DFT results

crystal & case & method & shortest bond from adsorbate N to surface Cu [Å] \\
\hline
dimethylamine (DMA) on clean Cu(100) & molecular adsorption, coverage 0.99 nm⁻² & rev-vdW-DF2 & 2.12 \\